Calculated properties

| compound | symmetry | system | theory | remark | result |
|---|---|---|---|---|---|
| low-cristobalite SiO2(101) (single-silanol coverage: 4.9 nm⁻²) | - | band of the bend of OH bonded to Si (mixed with the motion of the slab's own bonds; Si-O stretch of OH bonded to Si; the lower in wavenumber of 2 such; 2 modes per cell) at the reacting site before the step O-HfCl3* + N2H4 → O-HfCl2(NHNH2)* + HCl (earlier: HfCl4 binds at O-H and loses Cl as HCl), A_cell = 1.6 nm² | r2SCAN+rVV10 | not checked against measurements; less sure, as it couples to atoms that were held | infrared intensity per cell for polarization perpendicular to the surface 110 km/mol |
| fluorinated alpha-Al2O3(0001), 10.2 F/nm² | - | reaction Al* + F* + Hdmae(g) → Al(dmae)* + HF(g) (dmae = 2-dimethylaminoethoxide) at a top Al atom (originally bonded to 3 F and 3 O), reconstructed surface, 1.37 nm² cell | rev-vdW-DF2//r2SCAN+rVV10 | not checked against measurements; the surface has many rebuilt forms, and lower ones may exist | ligand-uptake reaction energy -2.10 eV |
| Ru | #194 | Sc diffusion by exchange with a vacancy, Ru-site substitutional–vacancy pair, vacancy also on the Ru site | PBEsol on r2SCAN geometries | the same calculation in r2SCAN missed its lab check on differences between solutes | activation energy for diffusion including vacancy formation, thermal equilibrium vacancies 4.98 eV; diffusion activation energy at constant vacancy concentration 1.94 eV |
| a free-standing (001) film of 6 cation layers cut from monoclinic (P21/c) Hf0.5Zr0.5O2 | - | Hf and Zr in alternate planes, 2×1 cell, bare, doped with 2 Dy for Hf and 1 O vacancy per 53 Å² cell, dopants in the second cation layer at the face with the lower vacuum level before doping | r2SCAN+rVV10 | this method missed its lab check | energy change on moving Dy from the film's middle to the site, negative if favorable -0.050 eV per Dy |
| amorphous In-Ga-Zn oxide (In:Ga:Zn = 1:3:6) | - | O atom (bonded to 1 Ga and 3 Zn at 1.85 to 2.16 Å), defect-free, quenched sample 5 | r2SCAN with semicore states | such values missed their lab check; a learned potential made the glass | ¹⁷O NMR quadrupolar coupling parameter C_Q 3.10 MHz |
| bixbyite In2O3 | Ia-3 | C on O's site next to interstitial H, net spin 0 μB at charge +3 and 1 μB at charge +2, in a metastable form at charge +3 | r²SCAN | it has rearranged away from the named sites; one charge is never the lowest (negative U); from an extrapolated curve; such barriers missed their lab check, and real ones can be far lower | classical barrier to electron trapping by the defect in charge state +3, from configuration-coordinate curves 0.00 eV; Marcus barrier height for electron trapping at the defect with charge +3 0.00 eV |
| Li/P co-substituted wurtzite GaN with cation-site fractions of 4.17% Li and 4.17% P | - | 0 GPa, one Ga44Li2P2N48 quasirandom supercell, lowest of the unconstrained ferroelectric switching paths found, 48 formula units | r2SCAN+rVV10 | not checked against measurements | energy barrier for polarization reversal 116.3 meV per formula unit |
| Ru1 Si1 | #221 | Ir in solid solution, element-rich limits at μi = μi(pure element) or where a vacancy formation energy reaches zero, other compounds neglected | RPBE on r2SCAN geometries | not checked against measurements | equilibrium interstitial diffusion activation energy Q in the Ru-rich limit, measured from its lowest-energy site 7.72 eV; equilibrium interstitial diffusion activation energy Q in the Si-rich limit, measured from its lowest-energy site 8.19 eV |
| amorphous In-Ga oxide (In:Ga = 1:5) | - | In atom (neighbours O at 2.10, 2.15, 2.18, 2.18, 2.21 and 2.42 Å; nearest metal Ga at 2.98 Å; 3.75 Å from the defect) at an O vacancy holding one H (charge 0; as H on metal; the missing O was bonded to 3 Ga; nearest metals Ga at 2.1 Å, Ga at 2.3 Å, Ga at 2.5 Å, Ga at 3.2 Å and In at 3.4 Å) | HSE06 on r2SCAN geometries | a learned potential made the glass; this form is never the stable one in HSE06 | site-projected s spin magnetisation (PAW sphere) 0.002 electrons; l = 1 projected spin population in the atom's PAW augmentation sphere 0.000 electrons; d-projected spin population within the atomic PAW sphere 0.000 electrons |
| monoclinic ZrO2 | P21/c | Nb on Zr's site next to Sc on Zr's site, charge -1, spin 1/2, about C1 symmetry, nucleus: Nb with 7 O at 1.96 to 2.31 Å, part of the defect and with the most spin | r2SCAN on HSE06 geometries | not checked against measurements | CQ(⁹³Nb) 115 MHz |
| Ta migration along the Σ9 (114)[1-10] symmetric tilt GB of bcc Mo | - | - | GGA-PBEsol | the same calculation in r2SCAN missed its lab check | substitutional Ta energy relative to the most stable Ta site there 0.00 eV; substitutional tantalum–molybdenum vacancy pair energy relative to the most stable tantalum state there 1.51 eV; Ta interstitial(cy) energy relative to the Ta ground-state configuration there 1.38 eV |
| amorphous-phase HfSiO4 | - | reaction Si-O + CH3OH → Si-OCH3 + H-O of one molecule with one Si-O bond, one bond chosen as representative, 1.62 Å long, coordination 4 O at the attacked Si and 2 Si at the leaving O, angle at that O 133° | transition-state theory on r2SCAN+rVV10 | not checked against measurements; a learned potential made the glass; no tunnelling or back reaction | log10 of the pre-exponential factor in s⁻¹ at 25 °C, including the zero-point contribution 15.1; log10 of the pre-exponential factor in s⁻¹ at 400 °C, including the zero-point contribution 13.9; log10 of the pre-exponential factor in s⁻¹ at 900 °C, including the zero-point contribution 13.6 |
| P-4m2 GaAlAs2 with 6.8×10²⁰ Cd atoms/cm³ occupying 6.25% of the Al positions | - | ordered alloy phase, periodic dopants in the neutral charge state, undoped r2SCAN lattice vectors, spin-orbit effects omitted | r²SCAN | not checked against measurements | change in energy with doping of the lowest level arising from valence band edge splitting -0.589 eV; spectral weight of the lowest sublevel of the split valence band edge 8 %; energy shift upon doping of the second-lowest component of the split valence band maximum 0.118 eV; spectral weight in the next-to-lowest level arising from valence band edge splitting 90 % |
| H-terminated Si(110) (one H per surface Si atom) | - | etch step (*Si)(*SiH)2Si(CH3) + HCl(g) → (*Si)(*SiH)SiCl(CH3) + *SiH2 (HCl breaking the Si-Si chain bond), 1.25 nm² slab model | r2SCAN+rVV10 | its k-points omit Γ, so the gap may be too wide | E_HOMO (slab, before reaction, vs. vacuum) -5.19 eV; slab LUMO energy vs. vacuum before the reaction step -3.11 eV |
| amorphous InGaZnO4 of low density (5.24 g/cm³) | - | O atom (bonded to 3 In; 3.97 Å from the defect) at an O vacancy with one H 2.5 Å away (charge -1; as H on metal; the missing O was bonded to 1 In and 2 Zn; the metals nearest to the vacant site are Zn at 1.2 Å, In at 1.9 Å, Zn at 2.8 Å, Ga at 3.1 Å and Ga at 3.4 Å) | r²SCAN | not checked against measurements; a learned potential made the glass; metals trap two of the electrons, and in HSE06 such forms are almost never as stable as charge +1; without the cell's charged background, about 0.2 eV higher per unit of positive charge; with the core hole its sign may differ | initial-state O 1s core-level binding energy shift relative to the O average in the defect-free film -0.60 eV; initial-state contribution to the O 1s binding energy shift, referenced to the same atom with no defect present -0.11 eV |
| amorphous Ta2O5 with 4.7 OH per nm² | - | surface O atom (bonded to Ta, and to Si of the adsorbate; accepting an H bond from O; 1.2 Å below the adsorbate-free surface's top heavy atom) beside reacted SiCl4 (split into Cl3Si (on O) and Cl (with no bond to the surface)), coverage 0.79 per nm² | r2SCAN ΔSCF on r2SCAN+rVV10 geometries | its lab check passed, but had no case like this; one small patch, and a learned potential made the glass; the surface is metastable, as it has a lower form; other products may be lower | EB(O 1s) (adsorbate-free surface E_vac = 0, calibrated to one experimental line) 535.67 eV; O 1s core-level shift with respect to the substrate line 0.44 eV; initial-state component of the O 1s binding energy shift with respect to the substrate line -0.27 eV; O 1s final-state shift vs. the substrate line 0.71 eV |
| amorphous mixed oxide of indium, gallium and zinc in the atomic proportions 3:2:1 | - | In atom (neighbours O at 2.06, 2.13, 2.25 and 2.54 Å; H at 1.71 Å; nearest metal Zn at 3.05 Å; 1.71 Å from the defect) at an O vacancy with one H 2.8 Å away (charge -1; as H on metal; the missing O was bonded to 4 In; the metals nearest to the vacant site are In at 1.7 Å, In at 2.0 Å, In at 2.2 Å, In at 2.4 Å and Ga at 3.4 Å) | r²SCAN | not checked against measurements; a learned potential made the glass; it may ionize in a larger cell; metals trap two of the electrons, and in HSE06 such forms are almost never as stable as charge +1; without the cell's charged background, about 0.2 eV higher per unit of positive charge; with the core hole its sign may differ | initial-state In 1s core-level binding energy shift relative to the In average in the defect-free film 0.03 eV; initial-state contribution to the In 1s binding energy shift, referenced to the same atom with no defect present -0.07 eV |
| amorphous mixed oxide of indium, gallium and zinc in the atomic proportions 2:1:3 | - | O atom (bonded to 4 In; 3.06 Å from the defect) at an O vacancy holding one H (charge -1; as H on metal; the missing O was bonded to 2 In and 2 Zn; nearest metals Zn at 1.7 Å, In at 1.8 Å, Zn at 2.0 Å, In at 2.4 Å and In at 3.5 Å) | r²SCAN | such values missed their lab check; a learned potential made the glass; it may ionize in a larger cell; metals trap two of the electrons, and in HSE06 such forms are almost never as stable as charge +1 | ¹⁷O NMR quadrupolar coupling parameter C_Q 1.57 MHz; asymmetry ηQ of the quadrupole coupling tensor 0.69 |
| Ge(100)-(2×1), with one H on each dimer atom | - | N atom (in F2N; bonded to 2 F, and to Ge of the surface) of reacted NF3 (split into F2N (on Ge) and F (on Ge)), coverage 0.78 per nm² | PBEsol ΔSCF on r2SCAN+rVV10 geometries | other products may be lower; less sure, as electrons probably drifted into a level that the hole pulls down | EB(N 1s) (adsorbate-free surface E_vac = 0, calibrated to one experimental line) 406.40 eV |
| Mo1 P1 | #187 | Ta diffusion by exchange with a vacancy, substitutional on the Mo site, paired with a Mo vacancy, chemical potentials limited by the elemental phases or spontaneous vacancy formation, competing compounds neglected | r²SCAN | this method missed its lab check; a structure wasn't relaxed in its final electronic state; diffusion in real samples may be far faster | Q with thermal equilibrium vacancies (Mo-rich limit) 6.33 eV; Q with thermal equilibrium vacancies (P-rich limit) 4.92 eV |
| N2H4* → NH2NH* + H* on EtCp-precovered Ir(111) (1.9 EtCp/nm²) | - | lateral cell area: 1.61 nm² | harmonic transition-state theory on RPBE//rev-vdW-DF2 | any barrier to entering the layer is left out | decadic logarithm of the reactive sticking coefficient at 300 °C in the absence of blocking by the layer -8.1 |
| monoclinic HfO2 | P21/c | Ir on Hf's site, charge -2, spin 1/2, about C1 symmetry, nucleus: Ir with 4 O at 1.93 to 2.08 Å and 1 Hf at 2.85 Å, part of the defect and with the most spin | PBEsol on HSE06 geometries | transition-metal guests' couplings missed their lab check; this charge is never the stable one; much of the isotropic part may be the PAW potential's error; the PAW potential made test molecules' isotropic parts too large; the orbital term is left out, and may be large; the isotropic part lacks core polarization | ¹⁹³Ir isotropic hyperfine coupling constant A_iso -22.4 MHz |
| P-on-In substitution close to the interface of a pseudomorphic In0.5Ga0.5As layer on InP(001) | - | interface 1, 6.8 Å into InP, 4×P coordination | TASK | one site in one model; the same calculation in HSE06 missed its lab check | Fermi level position above the In0.5Ga0.5As VBM where the stable charge state changes between +2 and +1 0.42 eV; Fermi level position above the In0.5Ga0.5As VBM where the stable charge state changes between +1 and 0 0.55 eV |
| the reaction Si2Cl6* → 2 SiCl3* on Si-terminated CoSi2(111) precovered with 2.7 (EtCp) per nm² | - | 1.49 nm² cell | RPBE//rev-vdW-DF2 | only an estimate, as no saddle converged | TS energy vs. gas-phase reactant 2.75 eV |